We ran r2SCAN meta-GGA on MnMoSi₂Y (space group #119) and found that its yttrium site moment is -0.10 Bohr magnetons, its molybdenum site moment is -0.18 Bohr magnetons, its manganese site moment is 3.27 Bohr magnetons and its silicon site moment is -0.04 Bohr magnetons.

When Na₂O₇Pa₂Rb (space group #139) is calculated with r2SCAN meta-GGA, the protactinium site moment is 0.04 Bohr magnetons.

We ran r²SCAN+rVV10 on Cl₆Na₂Np (space group #136) and found that its neptunium site moment is 2.86 Bohr magnetons.

We ran r2SCAN meta-GGA on Ag₂Ba₂Mg₃ (space group #12) and found that its barium site moment is 0.03 Bohr magnetons.

When AgCl₆CrMn (space group #163) is calculated with r²SCAN+U, the manganese site moment is 4.49 Bohr magnetons and the chromium site moment is 2.78 Bohr magnetons.

When Cl₆KMgMo (space group #163) is calculated with r²SCAN+U+rVV10, the molybdenum site moment is 2.16 Bohr magnetons.

We ran r2SCAN meta-GGA on CrMnCo4 (space group C2/m) and found that its chromium site moment is -2.98 Bohr magnetons and its manganese site moment is 3.22 Bohr magnetons.

When KGdW2O8 (space group C2/c) is calculated with r2SCAN meta-GGA, the gadolinium site moment is 6.88 Bohr magnetons.

We ran r²SCAN+U on CaFeMg₃₀O₃₂ (space group #123) and found that its iron site moment is 3.37 Bohr magnetons.

When Ba₄CuO₁₂Re₂ (space group #12) is calculated with r²SCAN+U, the copper site moment is 0.73 Bohr magnetons.

When C₃₄H₃₂Cl₄CuN₆O₂ (space group #2) is calculated with r²SCAN+rVV10, the copper site moment is 0.60 Bohr magnetons.

We ran r²SCAN+U on Ag₃NiO₈P₂ (space group #12) and found that its nickel site moment is 1.74 Bohr magnetons.